HISS run on bixbyite In2O3, bromine replacing oxygen, N↑ − N↓ equivalent to 1 μB at q = +2 and 0 μB at q = +1 (remark: the host also self-traps holes; such values missed their lab check) finished: E_abs for hole photoemission to the valence band from q = +2 (vertical) = 2.24 eV
HISS run on HfZrO4 (Pc), hydrogen-tantalum pair (H_i–Ta_Hf), N↑ − N↓ equivalent to 0 μB at q = -2 and 1 μB at q = -3 (remark: such values missed their lab check) finished: vertical defect-to-conduction-band transition energy, initial charge -3 = 1.54 eV